Computed values

At the DFT-r2SCAN level, the (110) surface of Mg<sub>2</sub>GaPN<sub>4</sub> (space group Pmn2<sub>1</sub>) shows a surface energy σ of 1.48 J/m². According to DFT-r2SCAN, the (11-1) surface of MnGa<sub>2</sub>F<sub>6</sub> (space group C2/c) has a surface energy σ of 0.56 J/m². According to r²SCAN+rVV10, the (100) surface of ScRhTe (space group F-43m) has a surface energy σ of 1.40 J/m². According to r²SCAN+rVV10, the (320) surface of InAlN<sub>2</sub> (space group Pna2<sub>1</sub>) has a surface energy σ of 2.14 J/m².